Simulation summary

1. α-gallium mononitride, Ge replacing N, charge 0, spin 1/2, about C1 symmetry, nucleus: Ga with 3 N at 1.91 to 1.93 Å and 1 Ge at 2.33 Å, 2.33 Å from the atom with the most spin: HSE06 hybrid DFT e²qQ/h for ⁶⁹Ga 34.6 MHz, nuclear quadrupole coupling asymmetry η 0.18, net spin within the atom's Voronoi cell 0.160 electrons, s-orbital spin population in the atom's PAW sphere 0.014 electrons, PAW-sphere p spin population of the atom 0.093 electrons, d-orbital spin population in the atom's PAW sphere 0.021 electrons